First-principles data

crystal  symmetry  system  theory  remark  strain perpendicular to the (001) plane [%]
chalcopyrite magnesium silicon nitride  -  -2.4% equibiaxial strain in (001)  r²SCAN  -  3.500
tetragonal Cd₂Rh  P4/mmm, #123  +0.8% equibiaxial strain in (001)  PBEsol  -  -0.680
tetragonal Co₁₀B₄CTe  I422, #97  -2% equibiaxial strain in (001)  PBE  -  1.961
Zr3HfO8  P-4m2  +0.75% biaxial strain in the (001) plane  PBEsol  -  -0.301
potarite (HgPd)  P4/mmm, #123  +4.5% equibiaxial strain in (001)  PBE  -  -7.867
tetragonal GaScN₂  P4/mmm, #123  +3% equibiaxial strain in (001)  PBE  -  -2.255
T′-La-438  -  +1% equibiaxial strain in (001)  PBE  -  -0.591
tetragonal Mg₄CdO₅  I-4m2, #119  -2.4% equibiaxial strain in (001)  PBEsol  -  3.551
CdZnS2  P-4m2  -4.5% biaxial strain in the (001) plane  PBE  -  5.450
tetragonal Al₅Ga₂InN₈  P-42m, #111  -0.5% equibiaxial strain in (001)  PBE  -  0.548
FePtNi3  I4mm  -1% biaxial strain in the (001) plane  PBE  -  1.247
PbSnSeTe  P4/mmm  +2.4% biaxial strain in the (001) plane  PBE  -  -0.357
tetragonal TiZrHf₂O₈  P-42m, #111  -0.75% equibiaxial strain in (001)  PBEsol  -  0.570
tetragonal NbRuSr₂O₆  P4/mmm, #123  -4.5% equibiaxial strain in (001)  PBE  -  2.391
Mg2SnSiN4  I-4  +1% biaxial strain in the (001) plane  PBEsol  -  -1.446
rutile-type zirconium oxide  -  +1.2% equibiaxial strain in (001)  PBEsol  -  -0.749
tetragonal strontium aluminum niobate (Sr₂AlNbO₆)  P4/mmm, #123  +1.6% equibiaxial strain in (001)  LDA  -  -0.992
tetragonal AuCoMoTi  P4mm, #99  +0.8% equibiaxial strain in (001)  PBE  -  -0.922
tetragonal PtRuMn₆N₂  P4/mmm, #123  -0.75% equibiaxial strain in (001)  PBEsol  doubtful  0.371
RuNiGaAl  P4mm  -1% biaxial strain in the (001) plane  PBEsol  -  0.920
tetragonal Zn₃MgO₄  I-42m, #121  +1.5% equibiaxial strain in (001)  PBE  -  -2.253
chalcopyrite CuGaSe2  I-42d  +1% biaxial strain in the (001) plane  PBE  -  -1.129
Be3ZnO4  I-42m  +1.5% biaxial strain in the (001) plane  PBEsol  -  -1.760
stannite Cu2HgGeS4  I-42m  -2% biaxial strain in the (001) plane  r²SCAN  -  2.653